Simulation summary

Calculations on Ag(Al)⁰ in AgAlSnTe₄ (space group I4̄) (35-atom cell, from the pure elements) with GGA-PBEsol (remark: doubtful) yield a formation enthalpy of 1.74 eV.